- CSi4(110) surface [C2/m], 9.5 Å thick film: PBE N(E) within ~0.2 eV of EF 0.256 states/eV per atom
- B1 scandium monoantimonide(001) surface, 14.7 Å thick film: WC N(E) within ~0.2 eV of EF 0.181 states/eV per atom
- orthorhombic tungsten semicarbide(001) surface, 10.4 Å thick film: PBEsol mean NN distance 2.080 Å, film thickness (nucleus to nucleus) 8.952 Å, shortest interatomic distance d_min 2.059 Å
- HfTiS4 [P2/m], sheet, 1 layer: r2SCAN E_vac − E_CBM 5.7 eV
- antimony sulfide iodide [Pnma], neutral native sulfur interstitial, calculated in a cell of 24 atoms: HSE06@PBE calculated largest energy gap near the Fermi level 1.694 eV, calculated E_LUMO − E_HOMO 1.694 eV [experiment: undoped SbSI (paraelectric, Pnma): optical gap = 1.95 eV (300 K, optical absorption edge)]
- elemental gallium-I, substitutional silicon, substituted fraction x = 1/32: PBEsol average distance from the dopant site to its 7 nearest neighbors 2.649 Å, ΔV/V (per-atom volumes) -0.258 %
- zinc aluminum indium selenide ZnAlInSe4 [I-4], nitrogen substituting for selenium, substituted fraction x = 1/20: r2SCAN total spin magnetic moment of the cell 1 μ_B, largest local spin magnetic moment μ_spin 0.590 μ_B
- Cu6In3Al2GaO12 [P-31m]: MACE-MPA-0 (machine-learned potential) formation energy from the elements -1.5 eV/atom